Computed values

When Sr2AlNbO6 (space group Fm-3m) (+1.5% uniaxial strain along [111]) is calculated with HSE06+BSE, the binding energy of the lowest direct exciton is 0.721 eV and the refractive index at 589 nm with excitons is 2.197.
In the lab, CdCO3 (calcite type, R-3c) at ambient pressure shows a refractive index of 1.607 (at 589 nm, along c). When otavite (CdCO3) (pressure: 3 GPa) is calculated with HSE06+BSE, the binding energy of the lowest direct exciton is 0.973 eV and the refractive index at 589 nm with excitons is 1.912.
We ran G0W0+BSE on Na2YGaS4 (space group I-4) and found that its binding energy of the lowest direct exciton is 0.714 eV, its energy of the lowest bright exciton is 3.980 eV and its refractive index at 589 nm with excitons is 2.126.
We ran HSE06+BSE on rhombohedral NaLuTe2 (space group R-3m) (at the lattice parameters of NaLaTe2) (remark: doubtful) and found that its binding energy of the lowest direct exciton is 0.341 eV, its energy of the lowest bright exciton is 2.620 eV and its refractive index at 589 nm with excitons is 3.147.
When trigonal LaZrBiO6 (space group P312) is calculated with HSE06+BSE (remark: doubtful), the binding energy of the lowest direct exciton is 0.742 eV and the refractive index at 589 nm with excitons is 2.227.
When LiIO3 (P63) at ambient pressure is measured, the refractive index is 1.86 (single crystal). We ran HSE06+BSE on hexagonal LiIO3 (pressure: 2.5 GPa) and found that its binding energy of the lowest direct exciton is 0.851 eV, its energy of the lowest bright exciton is 4.241 eV and its refractive index at 589 nm with excitons is 2.163.
We ran HSE06+BSE on monoclinic ZnTiF6 (space group C2/m) and found that its binding energy of the lowest direct exciton is 2.641 eV, its energy of the lowest bright exciton is 4.628 eV and its refractive index at 589 nm with excitons is 1.659.
Experimentally, Ca3Al2O6 (phase not stated) at ambient pressure has a refractive index of 1.71 (at 589 nm, cubic). We ran G0W0+BSE on tetragonal Ca3Al2O6 (space group I4/mmm) (pressure: 6 GPa) and found that its binding energy of the lowest direct exciton is 0.913 eV and its refractive index at 589 nm with excitons is 1.830.
We ran HSE06+BSE on ScGaZnO4 (space group R3m) (+1.5% biaxial strain in the (0001) plane) and found that its binding energy of the lowest direct exciton is 0.435 eV, its energy of the lowest bright exciton is 3.813 eV and its refractive index at 589 nm with excitons is 2.023.
When tetragonal ZrGeO4 (space group I41/a) (biaxially strained by -0.75% in the (001) plane) is calculated with HSE06+BSE, the binding energy of the lowest direct exciton is 0.534 eV, the energy of the lowest bright exciton is 5.542 eV and the refractive index at 589 nm with excitons is 2.182.
We ran HSE06+BSE on Li2LaAlO4 (space group I-42m) (+2.4% biaxial strain in the (110) plane) (remark: doubtful) and found that its binding energy of the lowest direct exciton is 0.980 eV, its energy of the lowest bright exciton is 5.724 eV and its refractive index at 589 nm with excitons is 1.965.
We ran G0W0+BSE on orthorhombic SiSSe (space group Ima2) (pressure: 2 GPa) and found that its binding energy of the lowest direct exciton is 0.608 eV and its refractive index at 589 nm with excitons is 2.261.